First-principles data

We ran RPBE ΔSCF on r2SCAN+rVV10 geometries on a surface Mo atom (bonded to 10 Mo, and to S of the adsorbate; 0.1 Å above the adsorbate-free surface's top heavy atom; one of 2 alike) beside intact adsorbed MeSH on adsorbate-free Mo (110) facet (adsorbed at a surface density of 0.89 × 10¹⁴ per cm²) (remark: its lab check passed, but had no case like this; at best metastable, as a reacted form is lower) and found that its core-level Mo 3d5/2 binding energy (from the Fermi level, calibrated to one measured line) is 227.71 eV and its core-level Mo 3d5/2 binding-energy shift (relative to the substrate's own line) is -0.18 eV.